Calculated properties

Q: What does DFT-r2SCAN give for the cesium chromium tungsten oxide CsCrW₂O₈ (space group #49)?
A: The maximum site-projected spin moment is 2.860 Bohr magnetons.